First-principles data

InGaAl2Se6 (#8), under biaxial strain of +2.4% in the (001) plane, other dimensions fixed | LDA | conduction-band effective mass: 0.20 m_e
Cu4ClI3 (#8), strained +5.4% in shear between [001] and [010] | HSE03 | theoretical Eg (direct): 2.034 eV
CsRbHfI6 (F-43m) | PBEsol | density: 5.092 g cm⁻³ | average nearest-neighbor distance: 3.098 Å | unit cell dimension a: 11.47 Å | average distance from the Hf site to its 6 nearest neighbors: 2.824 Å
ZrSi3C2Ge2 (P3m1) | r2SCAN+rVV10 | electronic DOS in a window of about ±0.2 eV centered on the Fermi energy: 0.251 states/eV per atom
GeSi2N4 (#6), under biaxial strain of -2.4% in the (100) plane | PBEsol (remark: doubtful) | conduction-band effective mass: 0.87 m_e
CdZnSeTe (#156) | HSE06+D3(BJ) | theoretical Eg (direct): 0.815 eV
Ni4GeSi3 (#6) | PBEsol | cell volume per atom: 12.1 Å³ per atom
PbHgSe2, 2D sheet, ε_biax = -0.75% in plane | WC | hole effective mass (harmonic mean over directions): 0.092 m_e
Na3In2F5 (#139) | PBEsol | cell volume per atom: 15.1 Å³ per atom
wurtzite SiGe | PBE | bulk modulus K: 74 GPa
α-quartz germanium dioxide | r²SCAN (remark: doubtful: it includes the strain energy of another functional's geometry) | formation energy per atom: -1.72 eV/atom [measured: formation enthalpy = -131.7 kcal/mol (quartz type)]
Sn6SSe2Te3 (#12), under biaxial strain of +2% in the (001) plane | LDA | cell volume per atom: 28.0 Å³ per atom